Calculated properties

* amorphous Ge42As13Te45: r²SCAN (remark: a learned potential made the glass) εs 27.1
* Ga0.45In0.45Zn0.1O1.45 glass: r²SCAN (remark: a learned potential made the glass) εs 14.9
* Hf0.39Zr0.39Ti0.22O2 glass: r2SCAN+rVV10 (remark: a learned potential made the glass) gravimetric density 6.832 g/cm^3, tensile modulus 151 GPa, average cation coordination number 6.38, average bond length d_avg 2.089 Å, energy of formation from the elements -3.61 eV/atom
* amorphous Ge28Ga19Se53: r2SCAN+rVV10 (remark: a learned potential made the glass) gravimetric density 4.778 g/cm^3, tensile modulus 32.6 GPa, mean coordination 3.12, average bond length d_avg 2.488 Å, energy of formation from the elements -0.328 eV/atom